DFT (r2SCAN) run on CrSi (P4/nmm), dilute Sn solute finished: solution energy of Sn on the Si site = 2.59 eV, enthalpy of solution of Sn substituting for Si at the solubility limit = 2.59 eV, volume change per Sn atom substituting for Si = 10.0 Å³